{"formula": "BaSrMgSi2O7", "sg": "P21", "case": "Li on Sr's site", "xc": "HSE06", "remark": "further charges may be stable", "trap level Et − Ev (-/0) [eV]": 0.88, "trap depth Ec − Et (-/0) [eV]": 5.41}